Calculations on Ir3 Sn2 Ti2 (R3m) with DFT (r2SCAN) yield a resistivity times mean free path along worst axis of 42.5 ×10⁻¹⁶ Ω m² and a spin polarisation of current of 100 %.
With DFT (r2SCAN), we obtain for In2 Pt3 Rh1 (Pmc2₁) a resistivity times mean free path along worst axis of 24.7 ×10⁻¹⁶ Ω m².
With DFT (r2SCAN), we obtain for Hf2 Sb1 Zn1 (P2₁/m) a resistivity times mean free path along worst axis of 32.6 ×10⁻¹⁶ Ω m².
Calculations on Al2 Cu1 Ir2 Ni1 Zr2 (P-4m2) with DFT (r2SCAN) yield a resistivity times mean free path along worst axis of 27.9 ×10⁻¹⁶ Ω m².
Calculations on Ge1 Ni1 Rh4 Zn2 (P4/mmm) with DFT (r2SCAN) yield a resistivity times mean free path along worst axis of 24.0 ×10⁻¹⁶ Ω m² and a spin polarisation of current of 43 %.
With r²SCAN+rVV10, we obtain for HfBi2 (Pnnm) a resistivity times mean free path along worst axis of 121 ×10⁻¹⁶ Ω m².
Calculations on La5 O1 Sn3 (P6₃/mcm) with DFT (r2SCAN) yield a resistivity times mean free path along worst axis of 53.8 ×10⁻¹⁶ Ω m².
With DFT (r2SCAN), we obtain for Ba3LaAl8 (R3m) a resistivity times mean free path along worst axis of 23.9 ×10⁻¹⁶ Ω m².
With DFT (r2SCAN), we obtain for Au2 Ni1 Sn4 (R-3m) a resistivity times mean free path along worst axis of 16.6 ×10⁻¹⁶ Ω m².
Calculations on Ca1 Ir2 Zr2 (I4/mmm) with DFT (r2SCAN) yield a resistivity times mean free path along worst axis of 20.0 ×10⁻¹⁶ Ω m².
With DFT (r2SCAN), we obtain for Al1 Mg6 Sn1 (P4/mmm) a resistivity times mean free path along worst axis of 11.5 ×10⁻¹⁶ Ω m².
Calculations on Ag7 Al2 Sr3 (R-3m) with DFT (r2SCAN) yield a resistivity times mean free path along worst axis of 22.5 ×10⁻¹⁶ Ω m².
With DFT (r2SCAN), we obtain for In1 Sn3 Zr12 (P4/mmm) a resistivity times mean free path along worst axis of 19.4 ×10⁻¹⁶ Ω m².
With DFT (r2SCAN), we obtain for P3 V5 Zr1 (P2₁/m) a resistivity times mean free path along worst axis of 60.4 ×10⁻¹⁶ Ω m².
Calculations on Al1 Ti3 Zr2 (P-62c) with DFT (r2SCAN) yield a resistivity times mean free path along worst axis of 26.1 ×10⁻¹⁶ Ω m².
With DFT (r2SCAN), we obtain for Cd2 In1 La4 Tl1 (R-3m) a resistivity times mean free path along worst axis of 33.5 ×10⁻¹⁶ Ω m² and a spin polarisation of current of 16 %.
With DFT (r2SCAN), we obtain for Ba4Pd3Ag (Pmm2) a resistivity times mean free path along worst axis of 35.3 ×10⁻¹⁶ Ω m².
Calculations on Hf5 Si3 (I4/mcm) with DFT (r2SCAN) yield a resistivity times mean free path along worst axis of 21.4 ×10⁻¹⁶ Ω m².
With DFT (r2SCAN), we obtain for Co6 Ge2 P1 (P-62m) a resistivity times mean free path along worst axis of 56.7 ×10⁻¹⁶ Ω m² and a spin polarisation of current of 65 %.
Calculations on Ni4 P3 Y2 Zn1 (P-4m2) with DFT (r2SCAN) yield a resistivity times mean free path along worst axis of 19.8 ×10⁻¹⁶ Ω m².
Calculations on Ce6 Mg2 Pu1 (C2/m) with DFT (r2SCAN) yield a resistivity times mean free path along worst axis of 42.3 ×10⁻¹⁶ Ω m² and a spin polarisation of current of -40 %.
With DFT (r2SCAN), we obtain for Ir1 Pd1 Ti1 (Cmcm) a resistivity times mean free path along worst axis of 12.9 ×10⁻¹⁶ Ω m².
Calculations on Be1 La2 Sb4 (P-4m2) with r²SCAN+rVV10 yield a resistivity times mean free path along worst axis of 70.8 ×10⁻¹⁶ Ω m².
With r²SCAN+rVV10, we obtain for As1 Bi2 La6 Te3 (C2/m) a resistivity times mean free path along worst axis of 39.9 ×10⁻¹⁶ Ω m².
With DFT (r2SCAN), we obtain for As2 Ni1 Pd3 (Ibam) a resistivity times mean free path along worst axis of 14.0 ×10⁻¹⁶ Ω m².
Calculations on DyRuSi (Pnma) with DFT (r2SCAN) yield a resistivity times mean free path along worst axis of 29.1 ×10⁻¹⁶ Ω m².
With DFT (r2SCAN), we obtain for Ta4CS5 (C2/m) a resistivity times mean free path along worst axis of 490 ×10⁻¹⁶ Ω m².
Calculations on Al1 Ir1 O6 Pt1 (P-31c) with DFT (r2SCAN) yield a resistivity times mean free path along worst axis of 45.7 ×10⁻¹⁶ Ω m² and a spin polarisation of current of -100 %.
Calculations on C1 Sc2 Si1 (C2/c) with DFT (r2SCAN) yield a resistivity times mean free path along worst axis of 182 ×10⁻¹⁶ Ω m².
Calculations on Al1 In1 Mg3 (Pnma) with DFT (r2SCAN) yield a resistivity times mean free path along worst axis of 16.0 ×10⁻¹⁶ Ω m².
Calculations on C4 N1 Ti4 W1 (R-3m) with DFT (r2SCAN) yield a resistivity times mean free path along worst axis of 13.0 ×10⁻¹⁶ Ω m².
Calculations on Mg2Pt3Ge (R-3m) with DFT (r2SCAN) yield a resistivity times mean free path along worst axis of 33.9 ×10⁻¹⁶ Ω m².